Crystal; Symmetry; System; Method; Remark; Result
GaN; P63mc; recoiling Ga atom, wurtzite structure, bonded to 4 N, 192-atom cell at 0 K, kicked along [-0.73 1 -0.27 -0.28], 43° from pointing at a bonded neighbour, on a line that passes 1.0 Å from the N atom 3.6 Å ahead, one trajectory after a recoil of 61.6 eV; r2SCAN molecular dynamics; -; "distance between the recoiling atom and its original site 58.05 fs into the recoil 3.87 Å; distance between the recoiling atom and its original site 85.77 fs into the recoil 4.18 Å"
ordered In0.5Ga0.5As; -; lattice In atom given an initial recoil energy, CuAu-ordered zinc blende, PKA bonded to 4 As, 144-atom supercell, 0 K, recoil ≈3° off [100], 56° from the nearest bond direction, impact parameter 1.9 Å to the As atom 4.5 Å ahead, single trajectory at E_PKA = 18.8 eV; r2SCAN molecular dynamics; -; "distance between the recoiling atom and its original site 7.02 fs into the recoil 0.39 Å; distance between the recoiling atom and its original site 11.11 fs into the recoil 0.62 Å; distance between the recoiling atom and its original site 15.31 fs into the recoil 0.84 Å; distance between the recoiling atom and its original site 21.85 fs into the recoil 1.17 Å; distance between the recoiling atom and its original site 33.38 fs into the recoil 1.73 Å; distance between the recoiling atom and its original site 50.39 fs into the recoil 2.52 Å"
tungsten(IV) sulfide (WS2); -; lattice W atom given an initial recoil energy, 2H, PKA with 6 S neighbours, 150 atoms, T = 0 K, r2SCAN+rVV10 lattice, direction [0.69 0.31 -1 -0.51], 31° from the closest bond vector, passing 1.2 Å from the S atom 2.1 Å ahead, one run with E_PKA = 17.2 eV; r2SCAN molecular dynamics; -; "distance between the recoiling atom and its original site 10.66 fs into the recoil 0.44 Å; distance between the recoiling atom and its original site 13.55 fs into the recoil 0.55 Å; distance between the recoiling atom and its original site 19.87 fs into the recoil 0.77 Å; distance between the recoiling atom and its original site 28.96 fs into the recoil 1.03 Å; distance between the recoiling atom and its original site 43.37 fs into the recoil 1.38 Å; distance between the recoiling atom and its original site 62.43 fs into the recoil 1.80 Å"
antimony tritelluride (Sb2Te3); -; lattice Sb atom given an initial recoil energy, tetradymite structure, primary knock-on atom coordinated by 6 Te, 140-atom simulation cell at 0 K with the r2SCAN+rVV10 lattice, Miller-Bravais recoil direction [-0.49 -0.51 1 -0.26], 24° from the nearest bond direction, straight-line path passing 1.3 Å from the Te atom 2.9 Å ahead, single 13.1 eV recoil event; r2SCAN molecular dynamics; -; "distance between the recoiling atom and its original site 861.74 fs into the recoil 4.39 Å; distance between the recoiling atom and its original site 1289.24 fs into the recoil 3.67 Å"
disilicon dinitride oxide (Si2N2O); -; lattice O atom given an initial recoil energy, sinoite structure, axes c < b < a, PKA bonded to 2 Si, 200-atom supercell, 0 K, recoil about 3° off the line of one of its bonds, towards that neighbour, 3° from the nearest bond direction, 84° from the c axis, impact parameter 0.1 Å to the Si atom 1.6 Å ahead, single trajectory at 51.4 eV PKA energy; r2SCAN molecular dynamics; the pseudopotentials are a few % off in the closest collision; "distance between the recoiling atom and its original site 2.72 fs into the recoil 0.63 Å; distance between the recoiling atom and its original site 3.69 fs into the recoil 0.76 Å; distance between the recoiling atom and its original site 5.53 fs into the recoil 0.77 Å; distance between the recoiling atom and its original site 8.25 fs into the recoil 0.57 Å; distance between the recoiling atom and its original site 12.44 fs into the recoil 0.28 Å; distance between the recoiling atom and its original site 18.46 fs into the recoil 0.54 Å"
AlSb; F-43m; recoiling Sb atom, bonded to 4 Al, 144-atom cell at 0 K, kicked about 3° off [111], 68° from pointing at a bonded neighbour, on a line that passes 2.3 Å from the Al atom 4.6 Å ahead, one trajectory after a recoil of 13.1 eV; r2SCAN molecular dynamics; -; distance between the recoiling atom and its original site 863.64 fs into the recoil 5.54 Å
SiC; P63mc; recoiling Si atom, 4H polytype, on one of the polytype's inequivalent sites, bonded to 4 C, 192-atom cell at 0 K, kicked about 3° off [000-1], 68° from pointing at a bonded neighbour, on a line that passes 0.2 Å from the C atom 3.1 Å ahead, one trajectory after a recoil of 42.8 eV; r2SCAN molecular dynamics; -; "distance between the recoiling atom and its original site 3.28 fs into the recoil 0.56 Å; distance between the recoiling atom and its original site 5.27 fs into the recoil 0.88 Å; distance between the recoiling atom and its original site 7.32 fs into the recoil 1.21 Å; distance between the recoiling atom and its original site 10.88 fs into the recoil 1.73 Å; distance between the recoiling atom and its original site 16.62 fs into the recoil 2.17 Å; distance between the recoiling atom and its original site 24.49 fs into the recoil 2.31 Å"
silicon(IV) oxide (SiO2); -; lattice Si atom given an initial recoil energy, α-quartz prototype, PKA CN = 4 (O), N = 180 atoms, T = 0 K, v_0 along [0.27 -1 0.73 -0.64], 49° to a PKA→neighbor bond, impact parameter b = 1.2 Å for O 3.3 Å downrange, E_PKA = 35.7 eV, single run; r2SCAN molecular dynamics; -; distance between the recoiling atom and its original site 414.07 fs into the recoil 1.48 Å
boron nitride (BN); F-43m; lattice B atom given an initial recoil energy, primary knock-on atom with 4 bonds to N, initial kinetic energy 117 eV, directed along [0.27 -0.77 1], 48° from head-on with a bonded neighbor, aimed 0.6 Å wide of the B atom 2.5 Å ahead, one 184-atom simulation at 0 K; r2SCAN molecular dynamics; -; "distance between the recoiling atom and its original site 23.05 fs into the recoil 6.07 Å; distance between the recoiling atom and its original site 34.4 fs into the recoil 6.90 Å; distance between the recoiling atom and its original site 51.1 fs into the recoil 7.02 Å; distance between the recoiling atom and its original site 76.34 fs into the recoil 6.46 Å; distance between the recoiling atom and its original site 114.18 fs into the recoil 6.53 Å; distance between the recoiling atom and its original site 172.81 fs into the recoil 6.50 Å"
hafnium dioxide (HfO2); -; lattice Hf atom given an initial recoil energy, monoclinic (baddeleyite), β = 99° with a < b < c, 7-coordinated by O, N = 192, T = 0 K, recoil roughly 3° off a bond, away from that neighbour, 16° from the direction to a bonded neighbour, 68° from the c axis, 0.6 Å miss distance from the O atom 2.1 Å ahead, one trajectory, recoil energy 61.6 eV; r2SCAN molecular dynamics; -; "distance between the recoiling atom and its original site 92.54 fs into the recoil 3.70 Å; distance between the recoiling atom and its original site 139.33 fs into the recoil 4.17 Å; distance between the recoiling atom and its original site 206.21 fs into the recoil 3.93 Å; distance between the recoiling atom and its original site 310.59 fs into the recoil 3.46 Å; distance between the recoiling atom and its original site 464.34 fs into the recoil 3.76 Å; distance between the recoiling atom and its original site 696.83 fs into the recoil 4.65 Å"
molybdenum(IV) sulfide (MoS2); -; lattice Mo atom given an initial recoil energy, 2H, PKA with 6 S neighbours, 150 atoms, T = 0 K, r2SCAN+rVV10 lattice, direction [-0.32 1 -0.68 -0.47], 16° from the closest bond vector, passing 0.7 Å from the S atom 2.3 Å ahead, one run with E_PKA = 22.6 eV; r2SCAN molecular dynamics; -; "distance between the recoiling atom and its original site 766.52 fs into the recoil 0.84 Å; distance between the recoiling atom and its original site 1146.71 fs into the recoil 0.16 Å"
aluminum trifluoride (AlF3); -; lattice F atom given an initial recoil energy, α-AlF3, CN = 2 (Al), 176 atoms, 0 K, knock-on ~3° from [0001], 54° from the closest bond, miss distance 0.8 Å to the F atom 4.1 Å in front, one MD run with 15.7 eV PKA energy; r2SCAN molecular dynamics; -; "distance between the recoiling atom and its original site 2.67 fs into the recoil 0.34 Å; distance between the recoiling atom and its original site 4.46 fs into the recoil 0.55 Å; distance between the recoiling atom and its original site 6.27 fs into the recoil 0.76 Å; distance between the recoiling atom and its original site 9.11 fs into the recoil 1.06 Å; distance between the recoiling atom and its original site 13.31 fs into the recoil 1.44 Å; distance between the recoiling atom and its original site 21.01 fs into the recoil 1.98 Å"
tungsten(IV) selenide (WSe2); -; lattice Se atom given an initial recoil energy, 2H, bonded to 3 W, 150 atoms at 0 K, r2SCAN+rVV10 lattice, kick [-0.11 -0.89 1 -0.55], 104° off bond, 1.2 Å impact parameter with the Se atom 4.9 Å ahead, one run after a 11.9 eV kick; r2SCAN molecular dynamics; may be off, as a trajectory didn't conserve energy well; "distance between the recoiling atom and its original site 7.21 fs into the recoil 0.38 Å; distance between the recoiling atom and its original site 9.37 fs into the recoil 0.50 Å; distance between the recoiling atom and its original site 13.8 fs into the recoil 0.72 Å; distance between the recoiling atom and its original site 18.44 fs into the recoil 0.94 Å; distance between the recoiling atom and its original site 28.54 fs into the recoil 1.38 Å; distance between the recoiling atom and its original site 43.22 fs into the recoil 1.94 Å"